Computed values

Crystal & Symmetry & Functional & Result \\
\hline
AgNi$_2$Y$_6$ & Immm & r²SCAN & Y 4d partial density of states at the Fermi level per eV per Y atom 1.16; Ni 3d partial density of states at the Fermi level per eV per Ni atom 0.34; Ag 4d partial density of states at the Fermi level per eV per Ag atom 0.081 \\
MnCa$_2$GeO$_6$ & P2$_1$/c & r²SCAN+U & bulk modulus 194 GPa \\